Simulation summary

## Pt3Sn on 6H-SiC(0001)
r²SCAN results
interfacial energy γ: -0.14 J m⁻²

## aluminum arsenide (001)–NbZn3 interface
r²SCAN results
interfacial energy γ: 1.16 J m⁻²